Simulation summary

Formula & Case & Method & Remark & Ground-state Bader charge of Hf [e] & Bader charge of Hf with the core hole (hole charge included) [e] \\
\hline
bare monoclinic HfO2(-111) & surface Hf atom (bonded to 6 O, and to N of the adsorbate; 0.8 Å below the adsorbate-free surface's top heavy atom) beside intact adsorbed SiH3(NiPr2), coverage 0.76 per nm² & r2SCAN on r2SCAN+rVV10 geometries & at best metastable, as a reacted form is lower & 2.64 & 2.74 \\